Computed values

We ran r²SCAN on Tl4Pd11NiH3 (P4/mmm) and found that its formation energy is -0.23 eV per atom.
We ran r²SCAN on HfSi2N4 (Cmce) and found that its volume is 10.7 Å³ per atom.
When TiGa2BaO6 (P21/c) is calculated with r²SCAN, the magnetic moment is 0.00 μB per atom.
We ran r²SCAN on AgPt3O (P2/m) and found that its magnetic moment is 0.00 μB per atom.
When Al7CuRu16Cr8 (Fm-3m) is calculated with r²SCAN, the formation energy is -0.28 eV per atom.
We ran HSE06 on Th9La3Sb13Te3 (R3) and found that its calculated least direct gap is 0.44 eV.
When SO2 (phase not stated) is measured, the density is 1.928 g/cm³ (82 K). We ran r²SCAN+U+rVV10 on SO2 (Aea2) and found that its density is 2.09 g/cm³.
We ran r²SCAN on the (110) surface of CoPd5Si2 (Pmc21) and found that its work function is 4.75 eV.
We ran BEEF-vdW on Y3CaRb3Te7 (P3m1) and found that its volume is 38.4 Å³ per atom.
When Th2SrH6 (Immm) is calculated with derived from the RPA on the volume (on r²SCAN's orbitals), the density by the RPA is 7.39 g/cm³.
We ran r²SCAN+rVV10 on Ge2MoO7 (P21/c) and found that its formation energy is -1.94 eV per atom.
When a (101)-oriented surface of VCd4Na3S8 (P-4) is calculated with r²SCAN+rVV10, the surface energy is 0.41 J/m².